Computed values

AlIn<sub>4</sub>CuSe<sub>8</sub> [P-42m] by evGW@r2SCAN → calculated largest E<sub>g</sub> near the Fermi energy 0.914 eV, calculated E<sub>LUMO</sub> − E<sub>HOMO</sub> 0.914 eV